First-principles data

## W₂CrMgO₈ (Cmmm, no. 65)
r2SCAN+U results
V/N: 10.8 A^3/atom

## MoInO₃ (P2₁/m, no. 11)
r2SCAN results
V/N: 16.0 A^3/atom

## SnCdAs₂ (R-3m, no. 166)
r2SCAN+rVV10 results
V/N: 22.5 A^3/atom

## VCoCuO₄ (Cmcm, no. 63)
r2SCAN+U+rVV10 results
V/N: 10.9 A^3/atom

## AgMn₅Ge₄ (P-3, no. 147)
r2SCAN results
V/N: 15.2 A^3/atom

## In₃N (R3m, no. 160)
r2SCAN results
V/N: 21.4 A^3/atom

## Ga₄Ge₃ (C2/m, no. 12)
r2SCAN results
V/N: 21.0 A^3/atom

## TlGeSe (R-3m, no. 166)
r2SCAN+rVV10 results
V/N: 28.1 A^3/atom

## HfZn3 (P-3m1)
r2SCAN results
V/N: 15.9 A^3/atom

## CoPdGe (Cmcm)
r2SCAN results
V/N: 13.7 A^3/atom

## Mn₂Ba₂O₅ (Ama2, no. 40)
r2SCAN results
V/N: 14.5 A^3/atom

## NiSi₂O₆ (P4₂/mnm, no. 136)
r2SCAN results
V/N: 8.1 A^3/atom

## RuGdO₄ (Pca2₁, no. 29)
r2SCAN results
V/N: 13.1 A^3/atom

## MnCuOSe (Pmmn, no. 59)
HSE06+D3 results
V/N: 14.6 A^3/atom

## AlYAs₂ (P3m1, no. 156)
r2SCAN+rVV10 results
V/N: 23.6 A^3/atom

## SrBa₂Ge₂ (Pm, no. 6)
r2SCAN results
V/N: 35.1 A^3/atom